## MnSeTe in P3m1, two-dimensional crystal, 1 layer thick
DFT-HSE06 results
density of states within about 0.2 eV of the Fermi level: 0.303 states/eV per atom
spin polarisation near the Fermi level: 68.63 %
largest spin moment on one atom: 3.870 μB

## La-In-Ga compound La3In3Ga in P-1, neutral N in an interstitial position (N_i), 28-atom host supercell
DFT (LDA) results
density of states within about 0.4 eV of the Fermi level: 0.816 states/eV per atom

## BaCu2GaS4 in I-42m, neutral Ga-on-S antisite, 32-atom cell, from the pure elements
SevenNet-0 (machine-learned potential) results
formation energy: 1.03 eV

## NbWCN in Cm
rMS-RPBEl results
density of states within about 0.4 eV of the Fermi level: 0.181 states/eV per atom

## In3GaP4 in P-4m2, Pb substituting for Ga, 1 in 4
r²SCAN+SOC results
substitution energy: 1.81 eV

## Sc3PTe in P2_1/m
DFT-PBEsol results
remark: without LO-TO splitting
highest zone-center phonon frequency: 365 cm-1

## strontium telluride (SrTe) in P6_3/mmc, (10-10)-oriented surface, thickness t = 11.9 Å
DFT-HSE06 results
ionization energy: 5.63 eV

## Sc3CoCu2 in P4/mmm, (101) surface, 9.0 Å film
DFT (LDA) results
remark: doubtful: it includes the strain energy of another functional's geometry
surface energy: 1.81 J/m2

## gadolinium platinum silicide (GdPt2Si2) in P4/nmm
DFT-HSE06 results
density of states within about 0.2 eV of the Fermi level: 0.375 states/eV per atom
spin polarisation near the Fermi level: 2.57 %
largest spin moment on one atom: 7.130 μB

## Mo-Pt-Cu compound MoPt5Cu4 in P4/mmm, (101)-oriented surface, thickness t = 5.4 Å
DFT-r2SCAN results
surface energy: 2.01 J/m2

## Ti5MnIr6 in Immm, V substituting for Ti (next to 8 Ir), 1 in 10
DFT-r2SCAN results
remark: doubtful
substitution energy: 0.98 eV

## MgCN2, film, in (11-20) orientation,, ca. 8 Å thick, outermost magnesium exchanged for zinc
DFT-PBEsol results
mean distance to the nearest neighbour: 1.443 Å
height between the outermost atoms: 6.556 Å
distance from a replaced site to the nearest atom of the rest of the film: 1.976 Å